The etch step (*O)3SiF + H2S(g) → (*O)2SiF(SH) + *OH (H2S breaking the Si-O back bond) on a-SiO2 (4.1 OH/nm²) (central Si with r(Si–F) = 1.58 Å and r(Si–O) = 1.60, 1.61, 1.63 Å before reaction, scissile bond 1.63 Å, A_cell = 1.45 nm²) was studied in HSE06-D3(BJ)//r2SCAN+rVV10 with a ωB97M-V cluster correction (remark: r2SCAN+rVV10 missed its lab check on barriers; one patch of a glass that a learned potential made; one site of one small amorphous model; the reference surface relaxed to a lower form; the surface is metastable, as it has a lower form), where its barrier height ΔE‡ above the adsorbed pre-reaction complex equals 2.11 eV, its relative TS energy (separated reactants = 0) equals 1.66 eV, its backward barrier equals 2.01 eV and its overall activation barrier ΔE‡ (largest uphill difference between any state and a subsequent one) equals 2.11 eV.
The reaction MoCl5 → MoCl4* + Cl* (opening one of the surface's Si-Si bonds) on Si(100)-(2×1) with two H per dimer, one on each dimer atom (cell footprint 1.18 nm²) was studied in optB88-vdW//r2SCAN+rVV10 (remark: r2SCAN+rVV10 missed its lab check on barriers; a lower path may exist), where its barrier height measured from the adsorbed state equals 1.21 eV and its ETS − E(separated reactants) equals 0.32 eV.